DFT results

FePtF6 in R-3
functional: SCAN
density of states within about 0.2 eV of the Fermi level: 0.284 states/eV per atom
spin polarisation near the Fermi level: -100 %
largest spin moment on one atom: 4.005 μB